Simulation summary

r2SCAN+rVV10 run on (101)-oriented alpha-cristobalite SiO₂ with 4.9 Q3 Si-OH surface sites per nm², band of the symmetric C-H stretch of CH3 bonded to N (3 modes per cell) at the reacting site after the step O-H* + Hf(NEtMe)4 → O-Hf(NEtMe)3* + HNEtMe, cell area 1.6 nm² (remark: such values missed their lab check in r2SCAN+rVV10; the product may have lower forms) finished: harmonic wavenumber of the band's lowest mode = 2924 cm-1, harmonic wavenumber of the band's highest mode = 2953 cm-1
harmonic transition-state theory on RPBE//rev-vdW-DF2 run on elementary step NbBr₂(ads) + H(ads) → NbBr(ads) + HBr(ads) on the Si-terminated (10-12) surface of NbSi₂ finished: log10 of the backward rate constant in s⁻¹ (300 °C, per site at unit coverages) = 10.5